Calculated properties

crystal	space group	functional	remark	cell volume per atom [Å³ per atom]
TiCo2Pt	P4/mmm	DFT-LDA	doubtful	12.0